Computed values

We ran r2SCAN meta-GGA on PdNiScSi3 in I4/mmm and found that its absorption of a small sphere in water (400 to 700 nm) is 14 μm²/μm³ and its absorption of a small sphere in water (700 to 1350 nm) is 6.0 μm²/μm³.

We ran r2SCAN+rVV10 shifted to the HSE06 gap on Sc2HoTl3Te6 in C2/m (remark: 4f levels left out) and found that its calculated onset above band gap is 1.10 eV, its onset of direct absorption at 10 per μm is 2.29 eV, its direct absorption at 589 nm is 2.1 per μm and its efficiency of an ideal solar cell 0.5 μm thick by direct absorption is 8.1 %.

We ran r2SCAN+rVV10 shifted to the HSE06 gap on TlNaF2 in P4/nmm and found that its refractive index at 589 nm (across c) is 2.00 and its refractive index at 589 nm (along c) is 1.91.

When Ba2Pd3CuGe4 in P-4m2 is calculated with r2SCAN meta-GGA, the nearest neighbours (Cu–Ge) is 2.54 Å, the nearest neighbours (Pd–Ge) is 2.54 Å and the nearest neighbours (Ba–Ge) is 3.42 Å.